DFT results

[r2SCAN] Al31 O48 Si1 (space group R3): modulus of rigidity = 153 GPa, modulus of elasticity = 382 GPa
[r2SCAN+rVV10] TaB₂(0001) (P6/mmm)/AlN(0001)B (P6₃mc) junction, coincidence cell 2: minimum interfacial distance = 2.06 Å, interface dipole potential step ΔV = -0.486 eV
[r2SCAN+rVV10] R-3m RbTbS2(10-14) on R3m BaTiO3(11-20): interfacial work of separation = 0.959 J/m², minimum interfacial distance = 2.21 Å, interface dipole potential step ΔV = 0.116 eV
[r2SCAN+rVV10] TaS₂(0001) (P6₃/mmc)/Ti₂O(011̄1) (P3̄m1) junction, coincidence cell 4: interfacial work of separation = 2.46 J/m², minimum interfacial distance = 2.39 Å, work function of the film minus that of the substrate = 2.52 eV